{"compound": "reaction Cu(hfac)(cod)* → Cu(cod)* + hfac* on Al-terminated θ-CuAl2(001) precovered with 3.8 C2H5 per nm²", "system": "1.83 nm² cell, cod: 1,5-cyclooctadiene, hfac: hexafluoroacetylacetonate", "method": "r²SCAN+rVV10//rev-vdW-DF2", "remark": "the same calculation in rev-vdW-DF2 missed its lab check on clean surfaces' barriers; the layer rearranges into a higher form than its reference, and a lower one may exist", "energy of the transition state relative to the gas-phase reactant [eV]": -2.73}
{"compound": "SiH2I2* dissociation into SiHI2* and H* on Si-terminated NbSi2(10-12) with 5.2 preadsorbed I atoms per nm²", "system": "A = 1.53 nm²", "method": "optB88-vdW//rev-vdW-DF2", "remark": "the same calculation in rev-vdW-DF2 missed its lab check on clean surfaces' barriers; the surface itself rearranges; any barrier to entering the layer is left out", "energy of the transition state relative to the gas-phase reactant [eV]": -0.07}
{"compound": "the reaction Rh(MeCp)(chd)* → Rh(MeCp)* + chd* on Rh(111) precovered with 7.6 O per nm²", "system": "1.57 nm² cell, chd: 1,3-cyclohexadiene", "method": "RPBE//rev-vdW-DF2", "remark": "the layer has a lower arrangement that the search missed; the search may have missed a lower arrangement of the layer; any barrier to entering the layer is left out; DFT didn't follow the whole path", "energy of the transition state relative to the gas-phase reactant [eV]": 1.44}
{"compound": "SiH2Cl2* dissociation to SiHCl2* + H* over F-precovered (15.4 nm⁻²), Si-terminated C54-TiSi2(111)", "system": "A = 1.36 nm²", "method": "rev-vdW-DF2", "remark": "this method missed its lab check on clean surfaces' barriers; the layer has a lower arrangement that the search missed; the surface itself rearranges; counts from the reactant's rearranged layer; may include a further rebuilding of the surface", "energy of the transition state relative to the gas-phase reactant [eV]": 1.11}
{"compound": "reaction Ir(EtCp)(cod)* → Ir(EtCp)* + cod* on Ir(211) precovered with 7.7 O per nm²", "system": "1.82 nm² cell, cod: 1,5-cyclooctadiene", "method": "optB88-vdW//rev-vdW-DF2", "remark": "the same calculation in rev-vdW-DF2 missed its lab check on clean surfaces' barriers; any barrier to entering the layer is left out", "energy of the transition state relative to the gas-phase reactant [eV]": -1.42}
{"compound": "loss of one O atom from adsorbed MoO2I2 to the Mo(110) surface, leaving MoOI2* and O*, at a CO precoverage of 10.7 per nm²", "system": "A = 1.12 nm²", "method": "optB88-vdW//rev-vdW-DF2", "remark": "the same calculation in rev-vdW-DF2 missed its lab check on clean surfaces' barriers; the saddle has no imaginary mode on a rigid slab", "energy of the transition state relative to the gas-phase reactant [eV]": -0.65, "energy of the transition state less that on the clean surface, both relative to the gas [eV]": 5.10}
{"compound": "HI* → H* + I*, NiSi(111), Ni/Si-terminated, 6.0 I·nm⁻² pre-adsorbed", "system": "A = 1.16 nm²", "method": "RPBE//rev-vdW-DF2", "energy of the transition state relative to the gas-phase reactant [eV]": 1.30}
{"compound": "reaction Co(iPr-dad)2* → Co(iPr-dad)* + iPr-dad* on Co/Si-terminated CoSi(100) precovered with 15.4 Si per nm²", "system": "1.56 nm² cell, iPr-dad: 1,4-diisopropyl-1,4-diazabutadiene", "method": "rev-vdW-DF2", "remark": "this method missed its lab check on clean surfaces' barriers; the barrier may be far too high, as the path may not begin at the reactant's lowest pose; the surface itself rearranges; the layer is metastable; only an estimate, as no saddle converged", "energy of the transition state relative to the gas-phase reactant [eV]": -1.77}
{"compound": "SiH3N(CH3)2* → SiH2N(CH3)2* + H* on the Si-terminated CoSi2(111) surface with 3.6 CO/nm² preadsorbed", "system": "A = 1.12 nm²", "method": "rev-vdW-DF2", "remark": "this method missed its lab check on clean surfaces' barriers; any barrier to entering the layer is left out", "energy of the transition state relative to the gas-phase reactant [eV]": -0.39}
{"compound": "loss of one O atom from adsorbed RuO4 to the Ru(10-15) surface, leaving RuO3* and O*, at a CO precoverage of 8.9 per nm²", "system": "A = 1.35 nm²", "method": "optB88-vdW//rev-vdW-DF2", "remark": "the same calculation in rev-vdW-DF2 missed its lab check on clean surfaces' barriers; the barrier may be too high, as the path starts above the reactants' lowest state; the layer rearranges into a higher form than its reference, and a lower one may exist; the search may have missed a lower arrangement of the layer; the saddle is mainly another motion than the bond's breaking", "energy of the transition state relative to the gas-phase reactant [eV]": -3.33, "energy of the transition state less that on the clean surface, both relative to the gas [eV]": 3.12}
{"compound": "fragmentation of surface-bound Al(CH3)2Cl into Al(CH3)Cl and CH3 adsorbates on Al-terminated Al3Ta(110) after preadsorption of 5.7 × 10¹⁴ I atoms/cm²", "system": "A = 1.4 nm²", "method": "r²SCAN+rVV10//rev-vdW-DF2", "remark": "the same calculation in rev-vdW-DF2 missed its lab check on clean surfaces' barriers; the surface itself rearranges; the saddle is mainly another motion than the bond's breaking", "energy of the transition state relative to the gas-phase reactant [eV]": -0.44}
{"compound": "SiCl4* → SiCl3* + Cl* elementary reaction on Si-terminated Mo3Si ((110) facet) with an Cl precoverage of 4.4 per nm²", "system": "A = 1.35 nm²", "method": "rev-vdW-DF2", "remark": "this method missed its lab check on clean surfaces' barriers; any barrier to entering the layer is left out; DFT didn't follow the whole path", "energy of the transition state relative to the gas-phase reactant [eV]": -0.27}
{"compound": "SiCl4* dissociation into SiCl3* and Cl* on Si-terminated TaSi2(10-12) with 15.7 preadsorbed F atoms per nm²", "system": "A = 1.53 nm²", "method": "r²SCAN+rVV10//rev-vdW-DF2", "remark": "the same calculation in rev-vdW-DF2 missed its lab check on clean surfaces' barriers; the layer has a lower arrangement that the search missed; the barrier may be far too high, as the path may not begin at the reactant's lowest pose; the surface itself rearranges; counts from the reactant's rearranged layer; the top may be too high, as its layer is in a higher form than the reactant's; the search may have missed a lower arrangement of the layer; may include a further rebuilding of the surface", "energy of the transition state relative to the gas-phase reactant [eV]": 1.76}
{"compound": "the reaction AlI* → Al* + I* on Al/Co-terminated CoAl(110) precovered with 6.6 O per nm²", "system": "0.91 nm² cell", "method": "optB88-vdW//rev-vdW-DF2", "remark": "the same calculation in rev-vdW-DF2 missed its lab check on clean surfaces' barriers; any barrier to entering the layer is left out", "energy of the transition state relative to the gas-phase reactant [eV]": -2.86}
{"compound": "the reaction SiCl4* → SiCl3* + Cl* on Si-terminated tetragonal WSi2(112) precovered with 12.1 O per nm²", "system": "1.24 nm² cell", "method": "RPBE//rev-vdW-DF2", "remark": "the barrier may be too high, as the path starts above the reactants' lowest state; the surface itself rearranges; the layer rearranges into a higher form than its reference, and a lower one may exist; may include a further rebuilding of the surface; the barrier may be too low, as DFT didn't follow the whole path", "energy of the transition state relative to the gas-phase reactant [eV]": 2.62}
{"compound": "Cl loss from adsorbed NiCl2 to give NiCl* and Cl* on the Al/Ni termination of NiAl(110) after preadsorption of 5.3 C2H5/nm²", "system": "A = 0.94 nm²", "method": "optB88-vdW//rev-vdW-DF2", "remark": "the same calculation in rev-vdW-DF2 missed its lab check on clean surfaces' barriers; the layer has a lower arrangement that the search missed; the saddle has no imaginary mode on a rigid slab; counts from the reactant's rearranged layer; the top may be too high, as its layer is in a higher form than the reactant's", "energy of the transition state relative to the gas-phase reactant [eV]": -2.26, "energy of the transition state less that on the clean surface, both relative to the gas [eV]": 0.60}
{"compound": "elementary step MoCl5* → MoCl4* + Cl* on Si-terminated MoSi2(112) (tetragonal phase) at an initial Cl* coverage of 6.5 nm⁻²", "system": "A = 1.24 nm²", "method": "RPBE//rev-vdW-DF2", "remark": "the barrier may be far too high, as the path may not begin at the reactant's lowest pose; the saddle has no imaginary mode on a rigid slab; the surface itself rearranges; the layer rearranges into a higher form than its reference, and a lower one may exist; may include a further rebuilding of the surface; the saddle is mainly another motion than the bond's breaking; further bonds break past the saddle", "energy of the transition state relative to the gas-phase reactant [eV]": 3.73}
{"compound": "the reaction TiCl4* → TiCl3* + Cl* on Al-terminated γ-TiAl(110) precovered with 6.6 C2H5 per nm²", "system": "1.37 nm² cell", "method": "rev-vdW-DF2", "remark": "this method missed its lab check on clean surfaces' barriers; the saddle has no imaginary mode on a rigid slab; the surface itself rearranges; the layer rearranges into a higher form than its reference, and a lower one may exist; may include a further rebuilding of the surface", "energy of the transition state relative to the gas-phase reactant [eV]": 1.20}